DFT results

RhNiZn2 (space group Fm-3m), neutral Rh vacancy, 32-atom cell by LAK => density of electronic states g(E) within roughly 0.4 eV on either side of the Fermi level 0.348 states/eV per atom
Mg2BiO4 (space group I41/amd, No. 141), neutral Mg monovacancy (VMg), relative to the pure elements, supercell of 28 atoms by PBEsol => energy of formation 6.86 eV
MgSnFeF6 (space group C2), (100) surface, 10.5 Å film by r²SCAN => magnetic moment per atom 0.44 Bohr magnetons per atom
Na5LiO6 (space group R32, No. 155) by optB88-vdW => V/N 12.2 Å3/atom
Bi3AsSe3O4 (space group Amm2, No. 38) by r2SCAN+rVV10 (remark: doubtful: it includes the strain energy of another functional's geometry) => ΔE_mix vs. Amm2 Bi4Se3O4 and Amm2 As4Se3O4 -17.94 meV atom⁻¹
ordered BaVNiAs1.5P0.5 (space group C2, No. 5) by PET-OMat-S (machine-learned potential) => polycrystalline transverse sound velocity 2.141 km s⁻¹, Debye temperature from elastic wave velocities 258.3 K
TaCu (space group P4/nmm, No. 129), (110) surface, 7.9 Å slab by r²SCAN => mean nearest-neighbour distance 2.571 Å, film thickness (nucleus to nucleus) 5.849 Å, shortest interatomic distance d_min 2.437 Å
TaPd3 (space group P63/mmc, No. 194), (0001) surface, 11.5 Å slab by r²SCAN => workfunction 4.76 eV